FeCuAg₂F₇(0 0 1) in C2/c, half a layer of F termination above F and F, from the bulk band edges by HSE → EA 4.78 eV
Cu₂Ba₃Cs₂Sb₂S₁₀ in C2/m, Vac_{S} defect, 8j site at (0.06, 0.14, 0.74), most favorable growth conditions for the defect by r2SCAN+rVV10 with HSE06 band edges (remark: further charges may be stable; From another starting structure this defect rearranged the whole cell, so a lower form exists, its energies are upper limits, and its levels may be wrong) → defect formation energy at the valence band maximum (q = +1) 0.32 eV, defect formation energy at the valence band maximum (q = 0) 0.22 eV
(V₀.₈₇₅Ga₀.₁₂₅)₂O₃ in C2/c, chemically disordered alloy by r2SCAN+U → volume 10.1 Å3/atom
NiCo₇Si₁₆ in Fm-3m, dilute solid solution of tantalum by r²SCAN (remark: it replaces Si) → ΔH_soln (at solute saturation) 1.42 eV, ΔV 9.0 Å³ per solute atom
MgHfRhIn in P4mm, (100) surface, ending in half a plane of MgHf over RhIn by r²SCAN → specific surface energy 1.64 J m-2
Ca2BrCl3 in R-3m by HSE → calculated Eg (1L) 6.91 eV
Sr6HfO8 in Fm-3m by r²SCAN → volume 17.3 Å3/atom
In₂SiF₆(0 1 0) in Fmmm, 2 F termination above In₂SiF₂ by r2SCAN+rVV10 → outward relaxation of surface F atoms relative to the slab center -0.04 angstrom
B0.933V0.067N in P63/mmc, random alloy by r2SCAN+rVV10 → enthalpy of mixing 142.3 meV per atom, interaction parameter of mixing Ω_mix 4.574 eV per shared site, net spin moment ms 0.00 Bohr magnetons per atom, ρ_calc 2.39 g/cc, deviation from Vegard's law, (V − V_Vegard)/V_Vegard 6.0 %
PtCoO₂(10-11) in R-3m, half a layer of Co termination above O by r2SCAN+U → outward relaxation of surface Co atoms relative to the slab center -0.25 angstrom
ZnMg₃Se₄ in P-43m, Er_{Zn} defect, at the chemical potential limit most favorable to the defect by r2SCAN+rVV10 with HSE06 band edges → formation energy (EF = Eg/2) 0.61 eV
Sr3GaN3 in P63/m, neutral Sr vacancy, Sr-rich by r²SCAN → E_form 5.41 eV
Bi2O2Se in C2/c, (11-1) surface, ending in Se over BiO by r2SCAN+rVV10 → mean in-plane tensile surface stress -0.2 N/m
ZnRh₂V(0 1 0) in Pmmm, 2 Rh termination above Zn and, on the other side, Zn termination above V by r²SCAN → surface energy γ̄ (mean of top and bottom surfaces) 2.45 J m-2, half the trace of the mean surface stress tensor (tensile positive) -0.2 N/m
WMgCa₂O₆(0 0 1) in P2₁/c, 2 O termination above MgW, from the bulk band edges by r²SCAN → EA 3.10 eV
brannerite-type MgV2O6 in C2/m, interstitial Mg by r2SCAN with HSE06 band edges (remark: further charges may be stable) → PL band width W(300 K) for hole capture by the +1 state 0.49 eV